## RbInO2 in R-3m
PBEsol+D3 results
softest optical mode frequency at q = 0 (negative if unstable): 81.72 cm⁻¹

## MoSSe in Pnma
r²SCAN results
average DOS within approximately ±0.4 eV of the Fermi level: 0.393 states/eV per atom

## Mg2PtSn in P6_3/mmc
HISS results
calculated bandgap energy: 0.00 eV

## Rb3CdH5 in I4/mcm, +1.6% biaxial strain in the (001) plane
r2SCAN+D4 results
mean clamped-ion dielectric constant: 2.877
static refractive index n(0) averaged over directions: 1.696
Δn (ne − no): 0.021

## SrCaLa2Au in P4/mmm
r²SCAN results
average DOS within approximately ±0.2 eV of the Fermi level: 1.464 states/eV per atom
ħω_p (directional average): 2.787 eV
bare in-plane plasma frequency ωp,ab: 3.015 eV
unscreened plasma frequency along c: 2.264 eV
ρ × λ (directional average): 20.71 10⁻¹⁶ Ω m²
(ρλ)_ab: 18.72 10⁻¹⁶ Ω m²

## B3PN2 in Cmcm
r²SCAN results
remark: doubtful: the cells may differ in a second way, such as a distortion that only some of them made, so their differences needn't come from the stated change
average electron effective mass: 0.62 m_e

## CsRb4AgO2Te in P4/mmm
MACE-MPA-0 (machine-learned potential) results
formation energy per atom: -1.03 eV per atom

## Cs2KCo3Se6 in C2/m
GGA-PBEsol results
softest optical mode frequency at q = 0 (negative if unstable): 48.38 cm⁻¹

## PbLa2SnO6 in R3
HSE results
remark: without LO-TO splitting
maximum zone-center phonon frequency (no LO-TO splitting): 589 cm⁻¹

## KZrF5 in Immm
GGA-PBEsol results
formation energy per atom: -3.52 eV per atom

## AgTl3As2Se2 in P-4m2
PBEsol0 results
remark: doubtful: the run may have ended in a false, metastable or unconverged electronic or spin state
calculated smallest valence-to-conduction band gap at the same k-point: 0.656 eV

## CoCuIn3 in P3m1
SevenNet-0 (machine-learned potential) results
VRH shear modulus G: 19.69 GPa
E_Hill: 55.17 GPa
c11: 112.3 GPa
c12: 83.33 GPa
c13: 74.05 GPa
c33: 149.8 GPa

## BaLaAl2Ge2 in P-3m1
r²SCAN results
mean atomic volume: 25.9 A^3/atom

## CsLuRuH6 in F-43m
vdW-DF2 results
mean atomic volume: 13.5 A^3/atom

## Ti4CN3 in P2/m
HSE results
calculated bandgap energy: 0.00 eV

## Nb2P3 in P-6m2
GGA-PBEsol results
intrinsic resistivity at 300 K: 49.3 uOhm cm

## ZrSH2 in R3m
MACE-MPA-0 (machine-learned potential) results
mean atomic volume: 11.2 A^3/atom

## Mg9InGa2 in P4/mmm
GGA-PBEsol results
formation energy per atom: -0.09 eV per atom

## In2Al4P5Sb in P3m1
PET-OMAD-S (machine-learned potential) results
remark: without LO-TO splitting
maximum zone-center phonon frequency (no LO-TO splitting): 441 cm⁻¹

## Na2Pb2S3 in C2/m, -0.75% uniaxial strain along [001]
optB88-vdW results
calculated bandgap energy: 1.13 eV

## NbOCl2Br in C2/m
r2SCAN-L results
calculated smallest valence-to-conduction band gap at the same k-point: 2.300 eV

## CaMn2As2 in P-3m1
PBEsol+DMFT results
remark: not the ground state
calculated bandgap energy: 0.23 eV

## La2MnCoSi6 in Amm2, -0.75% biaxial strain in the (001) plane
GGA-PBEsol results
calculated bandgap energy: 0.00 eV

## In3Ga4P6As in R3m, -1.5% biaxial strain in the (0001) plane
GGA-PBEsol results
calculated bandgap energy: 0.72 eV

## Bi2S2Se in R-3m, +1.6% uniaxial strain along [1-100]
rVV10 results
calculated smallest valence-to-conduction band gap at the same k-point: 0.492 eV

## MnCo in Pm-3m
HISS results
average DOS within approximately ±0.2 eV of the Fermi level: 0.571 states/eV per atom
electron spin polarization in an energy window around EF: -51.93 %
highest spin magnetic moment among all atomic sites: 4.311 μ_B

## PbFe2I6 in C2/m
optB88-vdW results
highest spin magnetic moment among all atomic sites: 3.428 μ_B

## Zr2AuZn in Pmm2
GGA-PBEsol results
bulk modulus: 123 GPa

## ZnRhF6 in R-3, +2.4% biaxial strain in the (0001) plane, other dimensions held
HISS results
highest spin magnetic moment among all atomic sites: 0.720 μ_B
strain energy per atom: 2.156 meV per atom
average in-plane stress (tensile positive): 1.065 GPa

## cobalt disilicide (CoSi2) in I4/mcm
SCAN+rVV10 results
average DOS within approximately ±0.2 eV of the Fermi level: 0.312 states/eV per atom

## BaSnWO6 in P312
r²SCAN results
density: 6.275 g cm⁻³
average nearest-neighbor distance: 2.032 Å
lattice parameter along the a axis: 5.382 Å
unit-cell parameter c: 5.653 Å
mean distance between the barium site and the 6 closest atoms: 2.728 Å

## Pd3PtS4 in Fmmm
GGA-PBEsol results
mean atomic volume: 18.4 A^3/atom